Computed values

We ran r²SCAN on In₂B₃ (space group P2₁/m, No. 11) and found that its formation energy is 0.1 eV/atom.

When W₃RhP₂ (space group P4₂/mmc, No. 131) is calculated with r²SCAN+rVV10, the density is 13.51 g/cm³, the energy above competing phases is 204 meV/atom, the cohesive energy is 6.58 eV/atom and the states at Fermi level is 0.46 per eV per atom.

When Cs₄(OH)I₃ (space group P4mm, No. 99) is calculated with r²SCAN, the shear modulus is 7 GPa and the Young's modulus is 17 GPa.

When Sn₂Si (space group C222₁, No. 20) is calculated with r²SCAN, the computed band gap is 1.1 eV.

When SrGa2GeSiO8 (space group P-1) is calculated with r²SCAN, the magnetic moment is 0.0 μB/atom.

We ran r²SCAN on AlPO4 (space group Cmcm) and found that its density is 3.49 g/cm³, its energy above competing phases is 55 meV/atom and its cohesive energy is 5.86 eV/atom. When AlPO4 (berlinite, P3121) is measured, the density is 2.64 g/cm³.

When Fe₆Al₅Ge (space group P2/m, No. 10) is calculated with r²SCAN, the largest atomic moment is 2.46 μB, the magnetisation is 0.00 T and the size of the spin polarisation at Fermi level is 0.00 %.

We ran r²SCAN on Fe₂MoAl (space group Fm3̄m, No. 225) and found that its volume is 13 Å³/atom.